{"formula": "orthorhombic ZrSn3O8", "sg": "Fmm2", "case": "under 3 GPa pressure", "xc": "HSE06@PBE", "calculated E_g^dir [eV]": 4.689}
{"formula": "orthorhombic Mo4Ag", "sg": "Fmmm", "xc": "PET-MAD-S 1.6 (machine-learned potential)", "remark": "without LO-TO splitting", "highest-frequency Γ mode without LO–TO splitting [cm⁻¹]": 227}